Simulation summary

Formula, Symmetry, Case, Theory, Remark, Result
Mo-terminated A15 Mo3Si(001) / 2.8 O atoms per nm² / Mo2Si-terminated A15 Mo3Si(001) junction, -, "written bottom/top, parallel close-packed rows", r2SCAN, an idealized interface, mean Bader charge of the interlayer's O atoms -1.33 e; shortest O-Si distance 1.68 Å; shortest O-Mo distance 1.98 Å
"hydroxylated monoclinic HfO2(-111) surface (2.3 terminal OH/nm², 2.3 bridging OH/nm²)", -, "Ru atom (bonded to 10 C) of intact adsorbed RuCp2, surface coverage 0.76 nm⁻²", r2SCAN on r2SCAN+rVV10 geometries, -, "Bader charge of Ru (ground state) 0.61 e; Bader charge of Ru (with the core hole, counting its charge) 0.38 e; adsorbate's gain of Bader electrons with the core hole (which overstates the charge transfer) 0.09"
"P21/c polymorph of HfO2 with an overall cation-site Al occupancy of 6.25%, a compensating O-site vacancy fraction of 1.56% and the dopants ordered to fill contiguous cation planes one at a time, perpendicular to the polar polymorph's c axis", -, "relaxed lattice, Hf30Al2O63 simulation cell", PBEsol, not checked against measurements, energy relative to the polar Pca21 phase -52.4 meV per formula unit
(11-21)-oriented Al3Ni2 surface, P-3m1, "outer planes as cut: Al/Ni/Al/Ni at depths of 0.0/0.4/0.7/0.9 Å, axes: 4.0 × 4.0 × 4.9 Å", optB88-vdW//rev-vdW-DF2, not checked against measurements, work function 4.65 eV
Al, Fm-3m, "in shear on (001) along [100], other stresses relaxed", r2SCAN, past the first instability in r2SCAN, strain energy (at 17.5% shear strain) 61.3 meV/atom; strain energy (at 19.2% shear strain) 70.5 meV/atom; strain energy (at 21% shear strain) 79.3 meV/atom
gas-phase dissociative electron attachment e⁻ + GaMe3(PH3) → GaMe2(PH3)⁻ + CH3, -, -, CCSD(T)//ωB97X-D3(BJ), not checked against measurements, thermochemical threshold energy at 0 K 2.41 eV
Al(C2H5)3 on the Al/Ni-terminated (110) surface of NiAl at an initial C2H5 coverage of 5.3 nm⁻², -, surface cell area 0.94 nm², rev-vdW-DF2, the layer rearranges into a lower form than its reference; an adsorbed state may be short-lived, longest Al-C bond length within the adsorbate 1.99 Å; C-C bond length within the adsorbate 1.54 Å
cyclo[CCHCHCHCH](ads) → CHCHCHCHC(ads) on Ir(211), -, -, r2SCAN+rVV10//rev-vdW-DF2, the same calculation in rev-vdW-DF2 missed its lab check, activation barrier from the adsorbed reactant 1.06 eV
AlMe2Cl adsorbed on a free sheet of graphene, -, "non-dissociative adsorption, θ = 0.77 nm⁻²", r2SCAN+rVV10, -, deformation energy of the surface 0.00 eV; deformation energy of the adsorbate 0.03 eV; interaction energy of the deformed adsorbate and surface -0.53 eV; nonlocal dispersion term of the adsorption energy -0.29 eV
ScSi, Cmcm, vacancy on the Sc sublattice, r2SCAN + dilute-defect thermodynamics, this method missed its lab check on diffusion in compounds, effective (Arrhenius) formation energy at 300 °C (stoichiometric crystal) 2.12 eV; effective (Arrhenius) formation energy at 300 °C (0.2 at.% excess Sc) 4.24 eV; effective (Arrhenius) formation energy at 300 °C (0.2 at.% excess Si) 0.63 eV
"AlN(0001), with NH2 on three in four of the top Al atoms and NH3 on the rest, carrying the product of N-H* + RuO4 → N-RuO3(OH)*", -, "reaction RuO3(OH)* + H2 → (RuO3(OH)·H2)* (with its H-H bond parted), 1.00 nm² supercell", r2SCAN+rVV10, the polar slab has an unscreened field; the reference surface relaxed to a lower form; the surface rearranged as it relaxed, "H-O distance at the transition state (a bond that the reaction forms, shorter of two) 1.54 Å; H-O distance at the transition state (a bond that the reaction forms, longer of two) 1.55 Å; H-H distance at the transition state (a bond that the reaction breaks) 0.85 Å; lower bound on the transition state's imaginary frequency 865 cm-1; zero-point correction to the transition-state energy (relative to the separated reactants) 0.10 eV"
amorphous 1:4:1 indium-gallium-zinc oxide, -, "In atom (neighbours O at 2.09, 2.14, 2.15, 2.17, 2.21 and 2.27 Å; nearest metal Ga at 3.00 Å; 5.32 Å from the defect) at an O vacancy holding one H (charge 0; as H on metal; the missing O was bonded to 2 Ga and 1 Zn; nearest metals Ga at 1.8 Å, Ga at 2.0 Å, Zn at 2.1 Å, Ga at 2.9 Å and Ga at 3.6 Å)", LAK on r2SCAN geometries, a learned potential made the glass; it may ionize in a larger cell; this form is never the stable one in HSE06, net s spin on the atom (in its PAW sphere) 0.004 electrons; net p spin on the atom (in its PAW sphere) 0.001 electrons; net d spin on the atom (in its PAW sphere) 0.001 electrons
amorphous In-Ga oxide (In:Ga = 1:1), -, "Ga atom (bonded to 4 O; 2.70 Å from the defect) at interstitial H (charge -1; as H on metal; nearest metals Ga at 1.7 Å, In at 2.0 Å, Ga at 2.7 Å, In at 3.3 Å and In at 3.3 Å)", r2SCAN, "not checked against measurements; a learned potential made the glass; usually not the lowest form at this charge; without the cell's charged background, about 0.2 eV higher per unit of positive charge; with the core hole its sign may differ", initial-state Ga 1s binding-energy shift (relative to its element's mean in the defect-free film) -0.02 eV; initial-state Ga 1s binding-energy shift (relative to the same atom without the defect) -0.14 eV
otherwise clean Si(001)-2×1, -, "reaction SiH2* → Si* + H2(g) (elimination from an adsorbed fragment; the group's H leaves with one of its own H atoms) bridging neighbouring atoms of two dimers in one row (Si and Si), 2.36 nm² cell", HSE06-D3(BJ)//r2SCAN+rVV10, not checked against measurements; the reference surface relaxed to a lower form, activation barrier 1.99 eV; reverse barrier (from the adsorbed products) 0.73 eV
CH2-bridged OSG (SiCOH) with CH2 at 25% of the bridging sites (modeled as Si32C16O48H32), -, "one HF molecule, one amorphous cell, at the diffusion path's bottleneck, nearest atom 2.26 Å from its center in the gas-free matrix, minimum penetrant–matrix distance H–H 1.99 Å", rev-vdW-DF2 on r2SCAN+rVV10 geometries, not checked against measurements; the glass is a bond-switching model, "barrier to permeation (highest point of the easiest path through the glass, relative to the free gas) -0.21 eV; barrier to diffusion (highest point of the easiest path through the glass, relative to the lowest site) 0.38 eV"
"cadmium-doped Hf0.5Zr0.5O2 in the polar Pca2_1 phase, Cd on 9.38% of cation sites with compensating V_O on 4.69% of O sites", -, "fully relaxed (zero stress), one Zr15Hf14Cd3O61 SQS realization, single ferroelectric domain, Voigt axes 1 ∥ long lattice vector and 3 ∥ P counted from fluorite", r2SCAN+rVV10, not checked against measurements; the polar phase is strongly distorted; a more distorted form of the stress-free polar phase is lower, elastic constant C11 315 GPa; elastic constant C22 378 GPa; elastic constant C33 380 GPa; elastic constant C23 131 GPa; elastic constant C13 115 GPa; elastic constant C12 129 GPa